First-principles data

crystal	space group	case	functional	free-carrier plasma energy [eV]
Zn2Te (zinc telluride)	No. 225	-	r²SCAN+rVV10, from the optical spectrum	5.08
CaMg3Pd2	P6/mmm	wavelength: 532, thickness: 10	PBEsol, from the optical spectrum	5.75